Formula; Space group; System; Functional; Remark; Result
beta-Si3N4; -; substitutional carbon impurity at the silicon site complexed with a substitutional germanium impurity at the silicon site, charge 0, Cs symmetry, local vibrational mode: the 4th highest of 4, in a phonon gap; r2SCAN; may lie within the host's longitudinal optical band; "share of the mode's kinetic energy (on the defect's C) 0.24; share of the mode's kinetic energy (on an N 1.50 Å from the defect's C) 0.13; share of the mode's kinetic energy (on an N 1.56 Å from the defect's C) 0.12; share of the mode's kinetic energy (on an N 1.54 Å from the defect's C, the higher in share of 2 such) 0.10; share of the mode's kinetic energy (on a nearby Si) 0.09; share of the mode's kinetic energy (on an N 1.54 Å from the defect's C, the lower in share of 2 such) 0.07"
diamond cubic Si; -; nitrogen interstitial, charge +1, C2v symmetry, local vibrational mode: the 2nd highest of 2; r2SCAN; -; "share of the mode's kinetic energy (on the defect's N) 0.80; share of the mode's kinetic energy (on a Si 1.78 Å from the defect's N, the higher in share of 2 such) 0.10; share of the mode's kinetic energy (on a Si 1.78 Å from the defect's N, the lower in share of 2 such) 0.10; angle of the motion from a ⟨110⟩ direction (for the defect's N) 0 degrees"
monoclinic HfO2; P21/c; C on O's site next to interstitial Cu, charge -1, at a 4-fold site of O, C1 symmetry, local vibrational mode: the only one; r2SCAN; may lie within the host's longitudinal optical band; "share of the mode's kinetic energy (on the defect's C) 0.85; share of the mode's kinetic energy (on a Cu 1.91 Å from the defect's C) 0.02"
wurtzite GaN; P63mc; interstitial H next to interstitial N, charge +1, C1 symmetry, local vibrational mode: the 5th highest of 7, mostly of atoms other than the defect's H and N; r2SCAN; may lie within the host's longitudinal optical band; "share of the mode's kinetic energy (on an N 1.34 Å from the defect's N) 0.65; share of the mode's kinetic energy (on the defect's H) 0.03; share of the mode's kinetic energy (on a nearby Ga, the higher in share of 2 such) 0.02; share of the mode's kinetic energy (on a nearby Ga, the lower in share of 2 such) 0.02"
alpha-quartz SiO2; P3_221; substitutional sulfur impurity at the oxygen site complexed with a native oxygen interstitial, charge +1, C1 symmetry, local vibrational mode: the only one, mainly a stretch of S-O, in a phonon gap; r2SCAN; -; "share of the mode's kinetic energy (on the defect's O) 0.67; share of the mode's kinetic energy (on an S 1.58 Å from the defect's O) 0.18; share of the mode's kinetic energy (on a nearby O) 0.03; share of the mode's kinetic energy (on a Si 1.69 Å from the defect's O) 0.03; angle of the motion from the c axis (for the defect's O) 59 degrees"
4H-SiC; -; substitutional chlorine impurity at the carbon site complexed with a hydrogen interstitial, 4H polytype, charge +2, Cs symmetry, local vibrational mode: the 3rd highest of 3, a bend or wag of H across its bond to Si; r2SCAN; the structure may be metastable in r2SCAN; "share of the mode's kinetic energy (on the defect's H) 0.93; angle of the motion from the c axis (for the defect's H) 21 degrees"
β-Ga2O3; C2/m; Be on Ga's site next to interstitial H, charge +1, at a 4-fold site of Ga, C1 symmetry, local vibrational mode: the highest of 3, mainly a stretch of O-H; r2SCAN; -; "share of the mode's kinetic energy (on the defect's H) 0.94; share of the mode's kinetic energy (on an O 0.97 Å from the defect's H) 0.06"
2H-WSe2; P6_3/mmc; substitutional nitrogen impurity at the selenium site complexed with a substitutional niobium impurity at the tungsten site, 2H polytype, at the measured lattice, charge 0, Cs symmetry, local vibrational mode: the highest of 3; r2SCAN; -; "share of the mode's kinetic energy (on the defect's N) 0.95; share of the mode's kinetic energy (on a W 1.98 Å from the defect's N) 0.02; angle of the motion from the c axis (for the defect's N) 42 degrees"
ZnGaInO4; P2/m; substitutional lithium impurity at the zinc site complexed with a hydrogen interstitial, Ga and Zn ordered in rows, charge 0, C1 symmetry, local vibrational mode: the highest of 3, mainly a stretch of O-H; r2SCAN; -; "share of the mode's kinetic energy (on the defect's H) 0.94; share of the mode's kinetic energy (on an O 1.00 Å from the defect's H) 0.06"
HfZrO4; Pc; Al on Zr's site next to interstitial H, polar orthorhombic phase, Hf and Zr in alternate (001) planes, charge 0, C1 symmetry, local vibrational mode: the highest of 2 found about its light atoms, mainly a stretch of O-H; r2SCAN; further local modes may be missing; "share of the mode's kinetic energy (on the defect's H) 0.94; share of the mode's kinetic energy (on an O 0.98 Å from the defect's H) 0.06"
alpha-Al2O3; R-3c; substitutional hafnium impurity at the aluminum site complexed with a native oxygen interstitial, charge +1, C1 symmetry, local vibrational mode: the 2nd highest of 2, mainly a stretch of Al-O; r2SCAN; may lie within the host's longitudinal optical band; "share of the mode's kinetic energy (on an Al 1.73 Å from the defect's O) 0.26; share of the mode's kinetic energy (on the defect's O) 0.21; share of the mode's kinetic energy (on a nearby O) 0.11; share of the mode's kinetic energy (on an O 1.42 Å from the defect's O) 0.06; angle of the motion from the c axis (for the defect's O) 31 degrees"